Task: estimate the DFT-r2SCAN result for the complex formed by interstitial H and a N-on-O substitution in quartz (SiO₂) (P3₂21) (charge 0, C1 symmetry, local vibrational mode: the 3rd highest of 3, an asymmetric Si-N-Si stretch, in a phonon gap) (remark: its lab check passed, but had no case like this).
Answer: Δω_harm (¹⁴N → ¹⁵N at the defect N) -15.1 cm^-1

Task: estimate the DFT-r2SCAN result for interstitial B in c-Si (charge -1, C1 but nearly Cs symmetry, local vibrational mode: the 2nd highest of 3, mainly a stretch of Si-B).
Answer: Δω_harm (¹¹B→¹⁰B at defect B) 19.0 cm^-1